Compound; Space group; Method; Energy offset between the first and second valence bands [eV]
Y2Te3; P21/m; r2SCAN+rVV10; 0.01
La4Cu4O4Se3S; P4mm; r²SCAN; 0.00
BaSrZr2O6; P4/mmm; r²SCAN; 0.00
NaNdO2; I41/amd; r²SCAN; 0.00